a calculation of the electrons' pair interaction (RPA screening on LDA's bands, with Morel-Anderson retardation) run on TlZnY2 (Fm-3m, no. 225) finished: Morel–Anderson pseudopotential for 25 meV phonons = 0.16